First-principles data

Calculations on TaNbVSi6 (space group P2, #3) with DFT-PBE yield a mean bond length between the V site and its 10 nearest neighbours of 2.657 Å.